## Mo2O5 (#59), element: Mo
r2SCAN+U+V (U and V by linear response) results
largest atomic magnetic moment from r²SCAN+U+V: 0.40 Bohr magnetons